[PET-MAD-S 1.6 (machine-learned potential)] CuPt-type GaAs₀.₅Sb₀.₅, (0001) biaxial strain, ε = -1.5%: energy relative to the unstrained cell = 4.649 meV/atom, mean in-plane stress, positive in tension = -1.968 GPa